GGA-PBEsol predicts that a neutral Cd antisite on the Te site (site 1 of 5) in Cd₅MgSTe₅ (space group P3m1) (36-atom cell) (remark: doubtful) has a total spin magnetic moment of the cell of 0.455 μB and a maximum local spin moment of 0.059 μB.
GGA-PBEsol gives a neutral Pt antisite on the Ni site (site 1 of 3) in Ni₃O₆Pt (space group R3) (40-atom cell) a total spin magnetic moment of the cell of 0.000 μB and a maximum local spin moment of 1.307 μB.
r²SCAN+rVV10 gives O-site F in Fr₂NiO₂ (space group I4/mmm) (1 in 10) a total spin magnetic moment of the cell of 9 μB and a maximum local spin moment of 1.298 μB.
BLYP gives Fe substituting for Ni (site 3 of 3) in Ba6Ni5O15 (space group R32) (1 in 5) a total spin magnetic moment of the cell of 4 μB and a maximum local spin moment of 1.649 μB.
SCAN+rVV10 predicts that O-site N (site 1 of 2) in La₃LuO₆ (space group R-3) (1 in 24) has a total spin magnetic moment of the cell of 1 μB and a maximum local spin moment of 0.557 μB.
HSE gives Ta-site Hf in half-Heusler CoSnTa (1 in 8) (remark: doubtful) a total spin magnetic moment of the cell of 0.250 μB and a maximum local spin moment of 0.173 μB.
r²SCAN predicts that In-site Ru (site 1 of 2) in cubic indium oxide (1 in 16) (remark: doubtful: the run may have ended in a false, metastable or unconverged electronic or spin state) has a total spin magnetic moment of the cell of 1.074 μB and a maximum local spin moment of 0.804 μB.
HSE predicts that a neutral Pb antisite on the Cr site in Cr₂K₂O₈Pb (space group R-3m) (26-atom cell) has a total spin magnetic moment of the cell of 2 μB and a maximum local spin moment of 0.387 μB.
r²SCAN predicts that a neutral Rh interstitial in Na2LiRhCl6 (space group R3) (30-atom cell) has a total spin magnetic moment of the cell of 1 μB and a maximum local spin moment of 1.503 μB.
GAM predicts that a neutral vacancy on the Te sublattice in Ba₂CoLa₂O₁₂Te₂ (space group R-3) (38-atom cell) (remark: doubtful: the moment doesn't fit the electron count, so bands are partly filled on this k-mesh) has a total spin magnetic moment of the cell of 5.072 μB and a maximum local spin moment of 2.739 μB.
r²SCAN gives a neutral vacancy on the Ge sublattice (next to 1 C) in CGe₂Sn (space group P-6m2) (32-atom cell) (remark: doubtful: the moment doesn't fit the electron count, so bands are partly filled on this k-mesh) a total spin magnetic moment of the cell of 0.931 μB and a maximum local spin moment of 0.476 μB.
GGA-PBEsol predicts that a neutral vacancy on the Cl sublattice in rorisite (CaClF) (48-atom cell) has a total spin magnetic moment of the cell of 1 μB and a maximum local spin moment of 0.024 μB.
r²SCAN gives Zn substituting for Al in AlN (space group Fm-3m) (1 in 16) (remark: doubtful) a total spin magnetic moment of the cell of 0.342 μB and a maximum local spin moment of 0.026 μB.
r²SCAN gives Cd-site Si in orthorhombic cadmium stannate (1 in 8) (remark: doubtful: the moment doesn't fit the electron count, so bands are partly filled on this k-mesh) a total spin magnetic moment of the cell of 0.875 μB and a maximum local spin moment of 0.134 μB.
r²SCAN predicts that As-site Ti in As₂BaO₈Zr (space group P-3) (1 in 6) has a total spin magnetic moment of the cell of 1 μB and a maximum local spin moment of 0.484 μB.
r²SCAN gives Mn-site Ga (6-fold site) in HfMn₂O₆Sn (space group R3) (1 in 8) (remark: doubtful: the moment doesn't fit the electron count, so bands are partly filled on this k-mesh) a total spin magnetic moment of the cell of 5.098 μB and a maximum local spin moment of 4.289 μB.